Calculated properties

formula; case; theory; remark; Bader partial charge of the reacting oxygen atom at the transition state [e]; Bader partial charge of the reacting hydrogen atom at the transition state [e]; Bader partial charge of the reacting tungsten atom at the transition state [e]; Bader partial charge of the reacting nitrogen atom at the transition state [e]
amorphous SiO2 with 4.1 OH/nm²; "reaction O-H* + O-W(NtBu)2(NMe2)* → (O)2W(NtBu)2* + HNMe2 (later ligand exchange; following O-H* + W(NtBu)2(NMe2)2 → O-W(NtBu)2(NMe2)* + HNMe2; the grafted W is bonded to one O of the surface), in-plane supercell area 1.45 nm²"; r2SCAN+rVV10; one patch of a glass that a learned potential made; -1.57; 0.55; 2.51; -1.21